Simulation summary

Calculations on an O atom (bonded to 2 Ga and 1 Zn; 3.70 Å from the defect) at interstitial H (charge -1; as a hydroxyl; nearest metals Ga at 2.5 Å, In at 2.6 Å, Zn at 2.8 Å, In at 3.0 Å and In at 3.1 Å) in a-InGaZnO$_4$ (low density, 5.24 g/cc) with r²SCAN (remark: not checked against measurements; a learned potential made the glass; metals trap two of the electrons, and in HSE06 such forms are almost never as stable as charge +1; without the cell's charged background, about 0.2 eV higher per unit of positive charge; with the core hole its sign may differ) yield an O 1s BE shift (initial state only) vs. mean O BE of the defect-free film of -0.33 eV and an initial-state chemical shift of the O 1s XPS binding energy from the same atom's defect-free value of 0.22 eV.